zinc blende SZn (F-43m) was studied in TASK, where its hole mass (harmonic mean over directions) equals 0.443 m_e. Measurements on it find a hole mass of 0.59 m_e (zincblende, 300 K). hexagonal La2O2S (P-3m1) (+1.5% biaxial strain in the (0001) plane) was studied in DFT-PBE, where its hole mass (harmonic mean over directions) equals 1.848 m_e. Within TASK, Ca2IP (R-3m) is found to have a hole mass (harmonic mean over directions) of 0.861 m_e. AlGaInN3 (P3m1) was studied in DFT-PBEsol (remark: doubtful), where its hole mass (harmonic mean over directions) equals 0.379 m_e.